Computed values

Formula  Symmetry  System  Functional  Result
WTiS2Se2  R3m  on the lattice of WSnS2Se2  r2SCAN+rVV10  mean distance to the nearest neighbour 2.497 Å; mean distance from the Ti site to its 6 nearest neighbours 2.517 Å
Ca2N2H  C2/c  in the unit cell of Ba2N2H  r²SCAN  mean distance to the nearest neighbour 1.994 Å; mean distance from the Ca site to its 8 nearest neighbours 2.800 Å
ZnO  F-43m  -2.4% uniaxial strain along [110], other dimensions held  HSE  mean distance to the nearest neighbour 1.962 Å; shortest distance from O to its first shell of neighbours 1.962 Å; longest distance from O to its first shell of neighbours 1.964 Å
K2TiH6  P-62m  in the unit cell of K2HfH6  r²SCAN  mean distance to the nearest neighbour 2.079 Å; mean distance from the Ti site to its 9 nearest neighbours 1.938 Å